monoclinic Ca<sub>2</sub>GeS<sub>3</sub> [#15] / LDA / volume 20.9 Å³/atom